Calculations on Se at an interstitial site (Se_i) in Ge1 O1 (space group P212121, orthorhombic) with the study of a defect (r2SCAN, against HSE06's band edges) yield a formation energy of the defect with the Fermi level at mid-gap, under growth conditions that favour it of 2.71 eV and an interstitial E_f at E_F = E_g/2 (elemental chemical potential) of 2.23 eV. Calculations on Br on the Se site (Br_Se) in Ag3 Ga2 In1 Se6 (space group I-4, tetragonal) with the study of a defect (r2SCAN+rVV10, against HSE06's band edges) yield a formation energy of the defect with the Fermi level at mid-gap, under growth conditions that favour it of 0.67 eV. With the study of a defect (r2SCAN+rVV10, against HSE06's band edges), we obtain for Zn on Bi's site in BiSb7Te12 (space group C2/m) a formation energy of the defect with the Fermi level at mid-gap, under growth conditions that favour it of 0.14 eV. With the study of a defect (r2SCAN+rVV10, against HSE06's band edges), we obtain for Pt on the Se site (Pt_Se) in delta-GaSe (space group P63mc, hexagonal) a formation energy of the defect with the Fermi level at mid-gap, under growth conditions that favour it of 1.82 eV.